Calculated properties

Q: What does PBEsol give for tetragonal Fe2PtNi2 [P4mm]?
A: The a is 2.591 Å and the lattice parameter c is 17.62 Å.